compound; space group; case; theory; remark; result; experiment
CaAl2Cu4; I4/mmm; -; DFT (r2SCAN); -; density of states within about 0.2 eV of the Fermi level 0.311 states/eV per atom; -
Mo2Pb3Sb; Fmm2; on the lattice of Mo2Sn3Sb; SOGGA11; -; density of states within about 0.2 eV of the Fermi level 0.543 states/eV per atom; -
CaAg4Sb2; R-3m; -; DFT (LDA); -; density of states within about 0.2 eV of the Fermi level 0.171 states/eV per atom; -
CuVO3; Cmcm; -; r2SCAN+D3(BJ)-ATM; -; density of states within about 0.2 eV of the Fermi level 0.226 states/eV per atom; -
ScHfPtZn; P4mm; -; MN15-L; doubtful; "density of states within about 0.2 eV of the Fermi level 0.494 states/eV per atom; mean Fermi velocity 4.002 10⁵ m/s"; -
ZrSnNi4; F-43m; at 2.5 GPa; LDA (VWN); -; density of states within about 0.2 eV of the Fermi level 0.970 states/eV per atom; -
Ti2RhPdGa2; P-6m2; -; SCAN; -; density of states within about 0.2 eV of the Fermi level 0.495 states/eV per atom; -
Ta2Ni2Sn; Cmmm; -; DFT (r2SCAN); -; density of states within about 0.2 eV of the Fermi level 0.639 states/eV per atom; -
ScTi2N3; P-3m1; -; SOGGA; -; density of states within about 0.2 eV of the Fermi level 0.318 states/eV per atom; -
Be2Ge2BiSb3; C2; -; rev-vdW-DF2; -; density of states within about 0.2 eV of the Fermi level 0.032 states/eV per atom; -
ZrNbRu2; Fm-3m; -; HISS; -; "density of states within about 0.2 eV of the Fermi level 0.314 states/eV per atom; mean Fermi velocity 6.050 10⁵ m/s"; -
MgIr3; Imm2; -2.25% biaxial (001) strain at constant perpendicular cell length; DFT-PBEsol; -; "density of states within about 0.2 eV of the Fermi level 0.432 states/eV per atom; mean Fermi velocity 5.894 10⁵ m/s; energy relative to the unstrained cell 31.33 meV/atom; mean in-plane stress, positive in tension -16.72 GPa"; -
ZrMoN; P4/nmm; [110] axis strained uniaxially by +1%; hybrid DFT (HSE06); -; density of states within about 0.2 eV of the Fermi level 0.336 states/eV per atom; -
Sr2LaCu; P4mm; -; hybrid DFT (HSE06); -; density of states within about 0.2 eV of the Fermi level 0.981 states/eV per atom; -
Ti3Mo2Pt; P4/mmm; at 6 GPa; DFT-PBEsol; -; density of states within about 0.2 eV of the Fermi level 0.958 states/eV per atom; -
ZrRu2Sn; Fm-3m; +1% biaxial strain in the (001) plane; DFT (r2SCAN); -; "density of states within about 0.2 eV of the Fermi level 0.082 states/eV per atom; energy relative to the unstrained cell 4.059 meV/atom; mean in-plane stress, positive in tension 3.872 GPa"; -
Sr2Au3Si; Pmm2; -; vdW-DF-cx; -; density of states within about 0.2 eV of the Fermi level 0.444 states/eV per atom; -
HfRu2B2; I4/mmm; at 12 gigapascals; hybrid DFT (HSE06); -; density of states within about 0.2 eV of the Fermi level 0.344 states/eV per atom; -
famatinite Cu3SbS4; -; under uniaxial strain of +2% in the [100] direction, other dimensions fixed; rev-vdW-DF2; -; density of states within about 0.2 eV of the Fermi level 0.221 states/eV per atom; -
WNb2Mo3; P4/mmm; -; OFR2; -; density of states within about 0.2 eV of the Fermi level 0.517 states/eV per atom; -
MoRu2Ag; P4/mmm; -; optB88-vdW; -; "density of states within about 0.2 eV of the Fermi level 1.247 states/eV per atom; mean Fermi velocity 3.907 10⁵ m/s"; -
Mg2Pt4Ag2B; I4/mmm; -; DFT (r2SCAN); -; density of states within about 0.2 eV of the Fermi level 0.234 states/eV per atom; -
HfTi2Zn; P4/mmm; -; WC; -; density of states within about 0.2 eV of the Fermi level 0.998 states/eV per atom; -
InGa4N4Sb; R3m; -; r2SCAN+rVV10; doubtful; density of states within about 0.2 eV of the Fermi level 0.126 states/eV per atom; -
LaSc2Ga3; P4/mmm; ε_biax = -1.6% in the (001) plane; r2SCAN+D3(BJ)-ATM; -; "density of states within about 0.2 eV of the Fermi level 0.444 states/eV per atom; energy relative to the unstrained cell 3.640 meV/atom; mean in-plane stress, positive in tension -1.764 GPa"; -
VNbP2; P-3m1; -; WC; -; "density of states within about 0.2 eV of the Fermi level 0.570 states/eV per atom; mean Fermi velocity 2.626 10⁵ m/s"; -
RbZn5; P6/mmm; -; AM05; -; density of states within about 0.2 eV of the Fermi level 0.418 states/eV per atom; -
Ta4Cr; R-3m; keeping the V4Cr lattice; r2SCAN+rVV10; -; density of states within about 0.2 eV of the Fermi level 0.748 states/eV per atom; -
L12 FePd3; -; -; DFT (r2SCAN); -; "density of states within about 0.2 eV of the Fermi level 0.545 states/eV per atom; spin polarisation near the Fermi level -49.16 %; largest spin moment on one atom 3.579 μB"; ordered moment = 2.73 μB (Cu3Au type, for Fe, 300 K, neutron diffraction and magnetization)
Ga2InNSb2; Imm2; -; DFT-PBEsol; -; "density of states within about 0.2 eV of the Fermi level 0.093 states/eV per atom; shear modulus (Hill average) 32.79 GPa; Young's modulus (Hill average) 84.62 GPa; Poisson's ratio (Hill average) 0.290; longitudinal speed of sound in a polycrystal 4.263 km/s; transverse speed of sound in a polycrystal 2.317 km/s"; -
PtAu4; I4/m; -; r2SCAN+SOC; -; density of states within about 0.2 eV of the Fermi level 0.334 states/eV per atom; -
Sr2Rh3Al; R-3m; -; AM05; -; density of states within about 0.2 eV of the Fermi level 0.478 states/eV per atom; -